{"formula": "hydroxylated α-cristobalite SiO₂(101) (4.9 OH/nm², single silanols)", "case": "etch step (*NH)Si(CH3)3 + HCl(g) → *NH2 + SiCl(CH3)3(g) (HCl breaking the last Si-N back bond), 1.63 nm² cell", "xc": "r2SCAN+rVV10", "length of the newly formed N–H bond in the product [angstrom]": 1.02}